Computed values

CsCl-type OsSi, monocrystalline with (110) top facet, current flow along [001], zero surface specularity / r2SCAN + a Boltzmann size-effect model (remark: not checked against measurements; its bulk resistivity comes from a calculation that missed its lab check) / thin-film resistivity at 295 K and 5 nm thickness: 13.7 uOhm cm / thin-film resistivity at 295 K and 10 nm thickness: 9.49 uOhm cm / thin-film resistivity at 295 K and 20 nm thickness: 7.09 uOhm cm
Al2CuMg (Cmcm), monocrystalline with (110) top facet, current flow along [1-10], zero surface specularity / r2SCAN + a Boltzmann size-effect model (remark: not checked against measurements; its bulk resistivity comes from a calculation that missed its lab check) / thin-film resistivity at 295 K and 5 nm thickness: 24.7 uOhm cm / thin-film resistivity at 295 K and 10 nm thickness: 16.7 uOhm cm / thin-film resistivity at 295 K and 20 nm thickness: 12.4 uOhm cm
Pt5AgSi (P4/mmm), orientation-averaged, single crystal, diffuse surface scattering (p = 0) / r2SCAN + a Boltzmann size-effect model (remark: not checked against measurements; its bulk resistivity comes from a calculation that missed its lab check) / thin-film resistivity at 295 K and 5 nm thickness: 22.1 uOhm cm / thin-film resistivity at 295 K and 10 nm thickness: 17.8 uOhm cm / thin-film resistivity at 295 K and 20 nm thickness: 15.5 uOhm cm / thin-film resistivity at 295 K and 50 nm thickness: 14.1 uOhm cm
ZrNi2Si2 (I4/mmm), monocrystalline with (100) top facet, current flow in the plane of that facet and normal to [010], zero surface specularity / r2SCAN + a Boltzmann size-effect model (remark: not checked against measurements; its bulk resistivity comes from a calculation that missed its lab check) / thin-film resistivity at 295 K and 5 nm thickness: 14.0 uOhm cm / thin-film resistivity at 295 K and 10 nm thickness: 11.5 uOhm cm / thin-film resistivity at 295 K and 20 nm thickness: 10.0 uOhm cm
FeSi-type PtAl, orientation-averaged, single crystal, diffuse surface scattering (p = 0) / r2SCAN + a Boltzmann size-effect model (remark: not checked against measurements; its bulk resistivity comes from a calculation that missed its lab check; leaves out conduction by topological surface states) / thin-film resistivity at 295 K and 5 nm thickness: 57.3 uOhm cm / thin-film resistivity at 295 K and 10 nm thickness: 41.0 uOhm cm / thin-film resistivity at 295 K and 20 nm thickness: 31.9 uOhm cm / thin-film resistivity at 295 K and 50 nm thickness: 26.1 uOhm cm
MoNi3 (Pmmn), (001) top surface, current in that plane and perpendicular to [100], single crystal with fully diffuse surfaces, with the a axis shorter than b / r2SCAN + a Boltzmann size-effect model (remark: not checked against measurements; its bulk resistivity comes from a calculation that missed its lab check) / thin-film resistivity at 295 K and 5 nm thickness: 12.9 uOhm cm / thin-film resistivity at 295 K and 10 nm thickness: 11.4 uOhm cm / thin-film resistivity at 295 K and 20 nm thickness: 10.7 uOhm cm
half-Heusler MgCuSn, orientation-averaged, single crystal, diffuse surface scattering (p = 0) / r2SCAN + a Boltzmann size-effect model (remark: not checked against measurements; its bulk resistivity comes from a calculation that missed its lab check) / thin-film resistivity at 295 K and 5 nm thickness: 15.3 uOhm cm / thin-film resistivity at 295 K and 10 nm thickness: 10.8 uOhm cm / thin-film resistivity at 295 K and 20 nm thickness: 8.32 uOhm cm / thin-film resistivity at 295 K and 50 nm thickness: 6.73 uOhm cm
CaNi2Si2 (I4/mmm), monocrystalline with (111) top facet, current flow along [1-10], zero surface specularity / r2SCAN + a Boltzmann size-effect model (remark: not checked against measurements; its bulk resistivity comes from a calculation that missed its lab check) / thin-film resistivity at 295 K and 5 nm thickness: 21.2 uOhm cm / thin-film resistivity at 295 K and 10 nm thickness: 17.3 uOhm cm / thin-film resistivity at 295 K and 20 nm thickness: 15.4 uOhm cm
C14 Laves phase LuOs2, monocrystalline with (10-11) top facet, current flow along [-12-10], zero surface specularity / r2SCAN + a Boltzmann size-effect model (remark: not checked against measurements; its bulk resistivity comes from a calculation that missed its lab check; the mean free path is too short for Boltzmann transport to be reliable) / thin-film resistivity at 295 K and 5 nm thickness: 133 uOhm cm / thin-film resistivity at 295 K and 10 nm thickness: 124 uOhm cm / thin-film resistivity at 295 K and 20 nm thickness: 120 uOhm cm
ZrAu3 (Pmmn), top-surface normal (110), J in the surface plane, J ⊥ [001], single crystal, p = 0, b > a setting / r2SCAN + a Boltzmann size-effect model (remark: not checked against measurements; its bulk resistivity comes from a calculation that missed its lab check) / thin-film resistivity at 295 K and 5 nm thickness: 34.6 uOhm cm / thin-film resistivity at 295 K and 10 nm thickness: 29.5 uOhm cm / thin-film resistivity at 295 K and 20 nm thickness: 27.0 uOhm cm
CuS2 (Pnnm), monocrystalline with (011) top facet, current flow in the plane of that facet and normal to [100], zero surface specularity / r2SCAN + a Boltzmann size-effect model (remark: not checked against measurements; its bulk resistivity comes from a calculation that missed its lab check) / thin-film resistivity at 295 K and 5 nm thickness: 40.6 uOhm cm / thin-film resistivity at 295 K and 10 nm thickness: 33.1 uOhm cm / thin-film resistivity at 295 K and 20 nm thickness: 29.1 uOhm cm
CsCl-type PdIn, monocrystalline with (111) top facet, current flow along [10-1], zero surface specularity / r2SCAN + a Boltzmann size-effect model (remark: not checked against measurements; its bulk resistivity comes from a calculation that missed its lab check) / thin-film resistivity at 295 K and 5 nm thickness: 19.3 uOhm cm / thin-film resistivity at 295 K and 10 nm thickness: 14.7 uOhm cm / thin-film resistivity at 295 K and 20 nm thickness: 12.3 uOhm cm
Heusler Ni2HfAl (Fm-3m), monocrystalline with (110) top facet, current flow along [1-10], zero surface specularity / r2SCAN + a Boltzmann size-effect model (remark: not checked against measurements; its bulk resistivity comes from a calculation that missed its lab check) / thin-film resistivity at 295 K and 5 nm thickness: 54.3 uOhm cm / thin-film resistivity at 295 K and 10 nm thickness: 45.8 uOhm cm / thin-film resistivity at 295 K and 20 nm thickness: 41.9 uOhm cm
Li2AgSn (F-43m), monocrystalline with (110) top facet, current flow in the plane of that facet and normal to [1-10], zero surface specularity / r2SCAN + a Boltzmann size-effect model (remark: not checked against measurements; its bulk resistivity comes from a calculation that missed its lab check) / thin-film resistivity at 295 K and 5 nm thickness: 19.5 uOhm cm / thin-film resistivity at 295 K and 10 nm thickness: 14.5 uOhm cm / thin-film resistivity at 295 K and 20 nm thickness: 11.8 uOhm cm
B2 RuAl (Pm-3m), (111) top surface, current in that plane and perpendicular to [10-1], single crystal with fully diffuse surfaces / r2SCAN + a Boltzmann size-effect model (remark: not checked against measurements; its bulk resistivity comes from a calculation that missed its lab check) / thin-film resistivity at 295 K and 5 nm thickness: 13.2 uOhm cm / thin-film resistivity at 295 K and 10 nm thickness: 9.98 uOhm cm / thin-film resistivity at 295 K and 20 nm thickness: 8.25 uOhm cm
Ti2InC MAX phase, orientation-averaged, single crystal, diffuse surface scattering (p = 0) / r2SCAN + a Boltzmann size-effect model (remark: not checked against measurements; its bulk resistivity comes from a calculation that missed its lab check) / thin-film resistivity at 295 K and 5 nm thickness: 56.5 uOhm cm / thin-film resistivity at 295 K and 10 nm thickness: 39.2 uOhm cm / thin-film resistivity at 295 K and 20 nm thickness: 29.7 uOhm cm / thin-film resistivity at 295 K and 50 nm thickness: 23.7 uOhm cm
Ru2NbAl (Fm-3m), monocrystalline with (110) top facet, current flow in the plane of that facet and normal to [1-10], zero surface specularity / r2SCAN + a Boltzmann size-effect model (remark: not checked against measurements; its bulk resistivity comes from a calculation that missed its lab check; it has a gap in HSE06, so may be no metal) / thin-film resistivity at 295 K and 5 nm thickness: 165 uOhm cm / thin-film resistivity at 295 K and 10 nm thickness: 113 uOhm cm / thin-film resistivity at 295 K and 20 nm thickness: 83.7 uOhm cm
L21 AgAuZn2, orientation-averaged, single crystal, diffuse surface scattering (p = 0) / r2SCAN + a Boltzmann size-effect model (remark: not checked against measurements; its bulk resistivity comes from a calculation that missed its lab check) / thin-film resistivity at 295 K and 5 nm thickness: 14.4 uOhm cm / thin-film resistivity at 295 K and 10 nm thickness: 10.6 uOhm cm / thin-film resistivity at 295 K and 20 nm thickness: 8.50 uOhm cm / thin-film resistivity at 295 K and 50 nm thickness: 7.24 uOhm cm
D011 Al3Ni, monocrystalline with (100) top facet, current flow in the plane of that facet and normal to [001], zero surface specularity / r2SCAN + a Boltzmann size-effect model (remark: not checked against measurements; its bulk resistivity comes from a calculation that missed its lab check) / thin-film resistivity at 295 K and 5 nm thickness: 21.5 uOhm cm / thin-film resistivity at 295 K and 10 nm thickness: 17.0 uOhm cm / thin-film resistivity at 295 K and 20 nm thickness: 14.6 uOhm cm
AlB2-type MgB2 (P6/mmm), (11-20) top surface, current along [0001], single crystal with fully diffuse surfaces / r2SCAN + a Boltzmann size-effect model (remark: not checked against measurements; its bulk resistivity comes from a calculation that missed its lab check) / thin-film resistivity at 295 K and 5 nm thickness: 16.3 uOhm cm / thin-film resistivity at 295 K and 10 nm thickness: 11.6 uOhm cm / thin-film resistivity at 295 K and 20 nm thickness: 8.87 uOhm cm
L12 TaRh3 (Pm-3m), (111) top surface, current in that plane and perpendicular to [10-1], single crystal with fully diffuse surfaces / r2SCAN + a Boltzmann size-effect model (remark: not checked against measurements; its bulk resistivity comes from a calculation that missed its lab check) / thin-film resistivity at 295 K and 5 nm thickness: 18.3 uOhm cm / thin-film resistivity at 295 K and 10 nm thickness: 13.6 uOhm cm / thin-film resistivity at 295 K and 20 nm thickness: 11.0 uOhm cm
CaNi2Ge2 (I4/mmm), monocrystalline with (101) top facet, current flow along [010], zero surface specularity / r2SCAN + a Boltzmann size-effect model (remark: not checked against measurements; its bulk resistivity comes from a calculation that missed its lab check) / thin-film resistivity at 295 K and 5 nm thickness: 29.2 uOhm cm / thin-film resistivity at 295 K and 10 nm thickness: 24.2 uOhm cm / thin-film resistivity at 295 K and 20 nm thickness: 21.7 uOhm cm
D022 Al3Ta, (111)-oriented D0_22 single crystal, current in the (111) plane at 90° to [1-10], completely diffuse boundary scattering at the surfaces / r2SCAN + a Boltzmann size-effect model (remark: not checked against measurements; its bulk resistivity comes from a calculation that missed its lab check) / thin-film resistivity at 295 K and 5 nm thickness: 72.5 uOhm cm / thin-film resistivity at 295 K and 10 nm thickness: 51.9 uOhm cm / thin-film resistivity at 295 K and 20 nm thickness: 39.8 uOhm cm
Nb3Be2 (P4/mbm), orientation-averaged, single crystal, diffuse surface scattering (p = 0) / r2SCAN + a Boltzmann size-effect model (remark: not checked against measurements; its bulk resistivity comes from a calculation that missed its lab check) / thin-film resistivity at 295 K and 5 nm thickness: 51.2 uOhm cm / thin-film resistivity at 295 K and 10 nm thickness: 46.2 uOhm cm / thin-film resistivity at 295 K and 20 nm thickness: 43.9 uOhm cm / thin-film resistivity at 295 K and 50 nm thickness: 42.6 uOhm cm